Simulation summary

Crystal; Symmetry; System; lab value; Functional; Remark; Result
Pd6Au2Zn3Cd; #107; -; -; rev-vdW-DF2; -; density of states N(E) averaged over approximately EF ± 0.4 eV 0.258 states/eV per atom
Ir5Co; #123; -; -; PBEsol+SOC; -; "density of states N(E) averaged over approximately EF ± 0.4 eV 1.092 states/eV per atom; highest spin moment of any atom 1.277 μ_B; maximum absolute site-resolved orbital moment m_orb 0.071 μ_B"
La2CuAuZn4SnGe; #38; -; -; r2SCAN+D3(BJ); -; mean atomic volume 20.0 Å³/atom
Ca3SnPb2Te6; C2/m; -; -; hybrid DFT (HSE06); -; mean atomic volume 33.2 Å³/atom
SnPbSi2; #160; -; -; DFT (r2SCAN); -; formation enthalpy 0.30 eV atom⁻¹
CsK2Tl3I6; Cm; -; -; DFT (PBEsol); -; "polycrystalline shear modulus in the Voigt-Reuss-Hill approximation 5.33 GPa; polycrystalline Young's modulus (Hill) 14.16 GPa; ω_max(Γ) of the simulation cell 102.5 cm⁻¹; mixing energy relative to KTlI2 and CsTlI2 in the R3m structure 3.018 meV per atom; Poisson's ratio (Voigt–Reuss–Hill average) 0.329; longitudinal wave velocity of the polycrystalline aggregate 2.048 km s⁻¹"
ordered Zr0.5Ti0.5S2; #164; -0.75% equibiaxial strain in (0001); -; HSE06+D3(BJ); -; calculated minimum direct band gap 1.270 eV
Ti2RhN; R-3m; -; -; DFT (PBEsol); -; mean atomic volume 12.0 Å³/atom
Rh4Ga3Ge; P4/mmm; -; -; hybrid DFT (HSE06); -; density of states N(E) averaged over approximately EF ± 0.2 eV 0.224 states/eV per atom
macedonite (PbTiO3); -; -; highest zone-centre phonon = 794 cm⁻¹ (tetragonal, single crystal, A1(LO3) mode, Raman); DFT (PBEsol); without LO-TO splitting; ω_max(Γ) 677 cm⁻¹
Ga8PAs5Sb2; #160; -; -; PET-OMAD-S+D3(BJ) (machine-learned potential); without LO-TO splitting; ω_max(Γ) 361 cm⁻¹
Ge3O4; #55; -; -; DFT (r2SCAN); -; mean atomic volume 12.9 Å³/atom
VGeAs; #107; -; -; DFT (PBEsol); -; formation enthalpy -0.27 eV atom⁻¹
InGa5NP4As; R3; -; -; hybrid DFT (HSE06); -; calculated bandgap energy 0.99 eV
SnHf2SiO8; #65; -; -; r2SCAN0; -; calculated bandgap energy 4.82 eV
Ge3C; #156; biaxially strained by -2.4% in the (10-10) plane, cell otherwise fixed; -; DFT (PBEsol); doubtful; directionally averaged resistivity–mean free path product 24.92 10⁻¹⁶ Ω m²